In2Sc3P2N3 in C2/m | HSE12s (remark: doubtful: it includes the strain energy of another functional's geometry) | In2Sc3N5–In2Sc3P5 mixing energy (C2/m endmembers as reference): 250.4 meV atom⁻¹